DFT results

DFT-PBEsol run on high-temperature clinoenstatite (magnesium metasilicate) in #15 finished: hole mass (harmonic mean over directions) = 3.496 m_e
GLLB-SC run on Sn2SiGeO8 in #71, (001) biaxial strain, ε = -2.25% finished: hole mass (harmonic mean over directions) = 1.319 m_e
GFN1-xTB (tight binding) run on GeSi2N4 in #6, [100] axis strained uniaxially by -1.5% finished: hole mass (harmonic mean over directions) = 2.042 m_e, energy relative to the unstrained cell = 1.239 meV/atom, uniaxial stress, positive in tension = -2.206 GPa
optB86b-vdW run on Hf5S3Se7 in #8 finished: hole mass (harmonic mean over directions) = 0.319 m_e
DFT-PBE run on scandium niobate (ScNbO4) in #115 finished: hole mass (harmonic mean over directions) = 1.388 m_e
revPBE run on FeAlN2O8 in #5 finished: hole mass (harmonic mean over directions) = 3.186 m_e, largest spin moment on one atom = 3.823 μB
GLLB-SC run on zinc selenide (ZnSe), [110] axis strained uniaxially by -2.4% finished: hole mass (harmonic mean over directions) = 0.278 m_e [measured: unstrained ZnSe (zincblende, F-43m): hole mass = 0.6 m_e (300 K)]
DFT-PBE run on ZnCr2O4 in I41/amd finished: hole mass (harmonic mean over directions) = 2.359 m_e, largest spin moment on one atom = 2.522 μB
TASK run on BeZnSe2 in #122 finished: hole mass (harmonic mean over directions) = 0.387 m_e
PBEsol+D3(BJ) run on SiGe5N8 in #6, (001) biaxial strain, ε = -1.5% (remark: doubtful) finished: hole mass (harmonic mean over directions) = 4.688 m_e
DFT (LDA) run on TiO2 in Pbcn, on the lattice of SnO2 finished: hole mass (harmonic mean over directions) = 1.480 m_e [measured: unstrained TiO2 (anatase, I41/amd): hole mass = 0.8 m_e]
revPBE+D3 run on GaAlNP in #26 (remark: doubtful: the gap is so narrow that the bands may be inverted) finished: hole mass (harmonic mean over directions) = 0.469 m_e